Computed values

HfMoN2 (P-6m2) (at 12 GPa) was studied in MACE-MPA-0 (machine-learned potential) (remark: without LO-TO splitting), where its highest Γ-point phonon frequency equals 482 1/cm.
Within DFT-PBE, CuAu-I-type AsGa2Sb is found to have a unit-cell parameter a of 4.235 angstrom, a c-axis lattice parameter of 5.983 angstrom, a mass density of 5.201 g/cm^3, a mean nearest-neighbour distance of 2.565 angstrom, a minimum distance from As to its nearest neighbors of 2.535 angstrom and a maximum distance from As to its first-shell neighbors of 2.535 angstrom.
Within DFT-PBEsol, Cd7S5Se2 (R3m) ([1-100] axis strained by +2%, remaining dimensions unchanged) is found to have a mean nearest-neighbour distance of 2.559 angstrom, a minimum distance from S to its nearest neighbors of 2.535 angstrom and a maximum distance from S to its first-shell neighbors of 2.564 angstrom.
Al2MoTi (Pmmm) was studied in DFT (LDA), where its DOS near E_F (about ±0.2 eV) equals 0.567 states/eV per atom and its mean Fermi velocity ⟨v_F⟩ equals 3.962 10⁵ m/s.
BiFe2LaO6 (R32) was studied in DFT-PBEsol, where its total magnetic moment per atom equals 0.6 Bohr magnetons per atom.
rock-salt niobium(IV) carbide (Fm-3m) was studied in SCAN, where its DOS near E_F (about ±0.2 eV) equals 0.358 states/eV per atom and its mean Fermi velocity ⟨v_F⟩ equals 8.339 10⁵ m/s.
GeIrNiSi (Pmc21) was studied in DFT-PBEsol, where its unit-cell parameter a equals 3.426 angstrom, its length of lattice vector b equals 5.915 angstrom, its c-axis lattice parameter equals 5.407 angstrom, its mass density equals 10.65 g/cm^3, its mean nearest-neighbour distance equals 2.354 angstrom and its minimum distance from Ge to its nearest neighbors equals 2.347 angstrom.
Within DFT-PBEsol, Ag5AuIn2 (C222) (+1.6% strain applied along the [010] axis) is found to have a unit-cell parameter a of 5.776 angstrom, a length of lattice vector b of 8.508 angstrom, a c-axis lattice parameter of 5.794 angstrom, a mass density of 11.27 g/cm^3, a mean nearest-neighbour distance of 2.888 angstrom and a minimum distance from Ag to its nearest neighbors of 2.888 angstrom.